Task: estimate the PBEsol result for the (0 0 1) surface of Ga5 Ir6 Ni1 in Immm (slab thickness = 12.7 Å).
Answer: magnetic moment 0.06 Bohr magnetons per atom

Task: estimate the r²SCAN result for the (1 0 0) surface of Al5 Co1 Cu4 in C2/m (slab thickness = 20.0 Å).
Answer: mean nearest-neighbour distance 2.412 Å, film thickness t from the outermost nuclear positions 19.52 Å and shortest interatomic distance 2.298 Å

Task: estimate the HSEsol result for S10 Sn2 Ti2 V1 in C2/m.
Answer: magnetic moment 0.07 Bohr magnetons per atom

Task: estimate the r2SCAN+rVV10 result for the (10-10) surface of CoGa2Al6 in P-62m (17.8 Å film).
Answer: surface formation energy 1.14 J m⁻²

Q: What does PBEsol give for Li1 Na1 Se2 Zn1 in C2/m?
A: The speed of sound (shear waves, polycrystal) is 1.988 km s⁻¹ and the Debye temperature from elastic constants is 235.8 K.

Q: What does HSE06 give for a Co_P center in Cu1 N2 P1 in I-42d (1 of 8 replaced) (remark: doubtful: it includes the strain energy of another functional's geometry)?
A: The substitutional energy is 4.58 eV.

Q: What does r2SCAN+D3(BJ) give for Ca2 Mn3 O16 Re1 in Cm?
A: The calculated density is 3.534 g/cm³, the mean nearest-neighbour distance is 1.682 Å, the a-axis lattice constant is 14.51 Å, the b is 6.107 Å, the lattice parameter c is 10.05 Å and the angle β between the conventional lattice vectors a and c is 133.5 deg.

Q: What does SCAN0 give for an As_Sb^0 center in ordered In0.2Al0.8As0.8Sb0.2 in R3m (calculated in a cell of 40 atoms)?
A: The calculated max. energy gap near EF is 2.319 eV and the calculated E_gap (HOMO-LUMO) is 2.319 eV.